Calculated properties

Q: What does r²SCAN+rVV10//rev-vdW-DF2 give for scission of surface-bound CH3C(CH2)(CH3)N into surface-bound CH3C(CH3)N and CH2 on Mo(110) (remark: the same calculation in rev-vdW-DF2 missed its lab check)?
A: The activation barrier from the adsorbed reactant is 0.55 eV.

Q: What does HSE06 give for interstitial Rh in monoclinic HfO2 in P21/c (net spin 0 μB at charge +1 and 1 μB at charge 0) (remark: one charge is never the lowest (negative U); a lower electronic state was found; such values missed their lab check)?
A: The relaxation energy (charge +1, from the geometry of charge 0) is 1.70 eV, the Huang Rhys factor (charge +1, from the geometry of charge 0) is 67, the effective phonon energy (charge +1, along the +1/0 configuration coordinate) is 22 meV, the relaxation energy (charge 0, from the geometry of charge +1) is 1.43 eV, the Huang Rhys factor (charge 0, from the geometry of charge +1) is 58 and the effective phonon energy (charge 0, along the +1/0 configuration coordinate) is 21 meV.

Task: estimate the transition-state theory with Eckart tunneling on PBE0-D3(BJ)//ωB97X-D3(BJ) result for the gas-phase reaction Si(OCH3)3(CH2CH2CH3) + SiH(OSiH3)3 → SiH(OCH3)2(CH2CH2CH3) + Si(OCH3)(OSiH3)3 (second reactant: a molecular model of a hydride; surface modeled: silica) (remark: not checked against measurements).
Answer: log10 of the rate constant in cm³ molecule⁻¹ s⁻¹ (100 °C, high-pressure limit) -27.8, log10 of the rate constant in cm³ molecule⁻¹ s⁻¹ (200 °C, high-pressure limit) -25.6, log10 of the rate constant in cm³ molecule⁻¹ s⁻¹ (300 °C, high-pressure limit) -24.1 and log10 of the rate constant in cm³ molecule⁻¹ s⁻¹ (400 °C, high-pressure limit) -23.0

Q: What does r²SCAN+rVV10 give for the reaction [C7H18NO2Si]* + Ru(tmm)(CO)3 → [C7H18NO2Si]Ru(tmm)(CO)2* + CO (Ru(tmm)(CO)3 = tricarbonyl(trimethylenemethane)ruthenium) at a full inhibitor layer of (3-aminopropyl)triethoxysilane (bound by APTES + H* → SiC7H18NO2* + C2H6O; 1.4 per nm²) on a-SiO2 slab with 4.1 surface OH per nm² (simulation cell cross-section 1.45 nm²) (remark: an unconfirmed saddle; one patch of a glass that a learned potential made; other bonds change too; the slab has a lower form)?
A: The Bader charge of the reacting N atom at the transition state is -1.07 e, the Bader charge of the reacting Ru atom at the transition state is 0.89 e and the Bader charge of the reacting C atom at the transition state is 1.06 e.

Q: What does transition-state theory on ωB97M-V//r²SCAN+rVV10 give for the etch step (*Si)2(*SiH)GeF + HF(g) → (*Si)(*SiH)GeF2 + *SiH (HF breaking the Ge-Si back bond; Ge in place of the reacting Si atom) on Si(100)-(2×1):H with one H on each dimer atom (1.18 nm^2 surface supercell) (remark: r2SCAN+rVV10 missed its lab check on barriers)?
A: The log10 of the rate of crossing the barrier in s⁻¹ (from the gas at 1 Torr, per free site, 25 °C) is -22.0, the log10 of the rate of crossing the barrier in s⁻¹ (from the gas at 1 Torr, per free site, 250 °C) is -11.2, the log10 of the rate of crossing the barrier in s⁻¹ (from the gas at 1 Torr, per free site, 600 °C) is -5.4, the log10 of the rate constant of crossing the barrier in s⁻¹ (from the adsorbed state, 25 °C) is -20.7, the log10 of the rate constant of crossing the barrier in s⁻¹ (from the adsorbed state, 250 °C) is -6.4 and the log10 of the rate constant of crossing the barrier in s⁻¹ (from the adsorbed state, 600 °C) is 1.3.

Q: What does B2GP-PLYP-D3(BJ)//ωB97X-D3(BJ) give for non-resonant production of the fragment ion pair Zn⁺ + SiH3O⁻ by electron impact on gaseous Zn(OSiH3) (remark: not checked against measurements)?
A: The thermochemical threshold energy at 0 K is 8.24 eV.

Q: What does HSE06 give for O vacancy with added N near the amorphous Al2O3/amorphous InGa3Zn2O8 interface (0.7 Å into the a-Al2O3 from interface 1) (remark: one site in one model; a lower structure may be missing; a lower electronic state wasn't relaxed; includes a wider rearrangement of the stack; its depth differs with its charge; not checked against measurements)?
A: The binding energy (positive if bound) relative to a free N atom (Fermi level at the VBM of amorphous InGa3Zn2O8) is 1.98 eV.

Task: estimate the rev-vdW-DF2 result for AlHF adsorbed on Al/Rh-terminated RhAl(110) (remark: this method missed its lab check; a bond is so stretched that an adsorbate may be little more than its pieces).
Answer: formation energy (against Al(s) and HF(g)) -3.18 eV

Task: estimate the PBE0-D3(BJ)//ωB97X-D3(BJ) result for the gas-phase dissociative ionization e⁻ + iPrOH → OiPr⁺ (rearranged) + H + 2 e⁻ (parent molecule: isopropanol).
Answer: thermochemical threshold energy at 0 K 9.92 eV

Task: estimate the transition-state theory on r²SCAN+rVV10 result for methoxo(methyl)bis(methylcyclopentadienyl)hafnium adsorbed on a full inhibitor layer of acetylacetone (enol) (bound by Hacac + NH2* → C5H7O2* + NH3; 3.4 per nm²), less one molecule per cell, on amorphous Si3N4 film surface with NH2 and NH site densities of 4.3 and 4.3 nm⁻², respectively (1.16 nm² supercell, gas pressure 10 Pa) (remark: not checked against measurements; one patch of a glass that a learned potential made; the slab has a lower form; with estimated vibrations).
Answer: log10 of the equilibrium fractional coverage by the intact molecule, ignoring reactions (250 °C) -7.0

Task: estimate the r²SCAN+rVV10 result for pseudomorphic Os on clean TiN(100).
Answer: biaxial misfit strain (positive if stretched) (against bcc (100) at the same volume per atom) -1.4 %

Task: estimate the r²SCAN + T-matrix and Boltzmann transport result for Au on C's site in 3C-SiC in F-43m (charge +3, no free-carrier scattering, 1e20 defects/cm³, 300 K, relaxation-time approximation) (remark: this method missed its lab check on dopants that give free carriers; the defect's scattering is probably a little low).
Answer: phonon frequency (below which 50% of the heat is carried) 5.5 THz and phonon mean free path (below which 50% of the heat is carried) 160 nm